Calculated properties

According to r2SCAN, Ni3Zn intermetallic (space group #139) has an occupation n_3d per Ni atom of 8.9, an occupied Ni 3d band center relative to the Fermi level of -2.08 eV, an occupation n_3d per Zn atom of 10 and an occupied Zn 3d band center relative to the Fermi level of -7.41 eV.

According to r2SCAN, calcium nickel phosphide (CaNi4P2) (space group #136) has a Ni quadrupolar coupling magnitude of 7.00 MHz, a highest Ni NQR frequency of 3.77 MHz, a V_zz(P) of 1.86 ×10²¹ V/m² and a quadrupole asymmetry parameter for phosphorus of 0.31.

According to r2SCAN, Ti5Si2P (space group #140) has a volume-normalised absorption cross-section of a small spherical particle in water over 400–700 nm of 15 μm²/μm³ and a volume-normalised absorption cross-section of a small spherical particle in water over 700–1350 nm of 6.0 μm²/μm³.

According to r2SCAN, barium titanium oxide (BaTiO3) (space group #15) has an electron effective mass at 2° from the c axis of 3.2 m0 and an electron effective mass along the b axis of 39 m0. In the lab, BaTiO3 (P4mm) shows an electron mass of 6.5 m_e (n-type).